According to Boltzmann equation in PET-MAD, on a structure that the potential relaxed and DFT didn't, BiRa2I in R-3m (temperature: 300) has an average phonon linewidth as a percentage of frequency at 300 K from a BTE calculation with a machine learning potential (MLP) of 10.5 %.